DFT results

- CaMg2P2 (P-3m1): PBEsol+D3(BJ) volume 20.6 Å³/atom
- tetragonal AgAuCdGeTe₄ (I4̄): GAM volume 35.2 Å³/atom